Compound & Symmetry & Functional & Result \\
\hline
LiClO$_4$·3H$_2$O & P6$_3$mc, #186 & r2SCAN+rVV10 & B$_0$ 27 GPa \\
Fe$_2$ZnAc$_3$O$_9$ & P$\bar{3}$m1, #164 & r2SCAN+U & calculated E$_{CBM}$ − E$_{VBM}$ in the gapped spin channel 2.59 eV \\
TcRb$_2$Cl$_6$ & I4/mmm, #139 & r2SCAN+rVV10 & maximum spin moment within an atomic sphere 2.06 μB \\
Zn$_2$Sr$_2$Sb$_2$O & P6$_3$/mmc, #194 & r2SCAN meta-GGA & elastic modulus c$_{11}$ 107 GPa; elastic modulus c$_{12}$ 44.3 GPa; elastic modulus c$_{13}$ 28.2 GPa; elastic modulus c$_{33}$ 84.6 GPa; elastic modulus c$_{44}$ 38.1 GPa \\